compound  symmetry  case  functional  remark  result
SrCu3Sn4O12 (strontium copper tin oxide)  Im-3, #204  -  r²SCAN+U  without LO-TO splitting  top optical phonon 682 cm-1
InSn2S4  Cmmm  (201) surface  r²SCAN+rVV10  -  work function 4.82 eV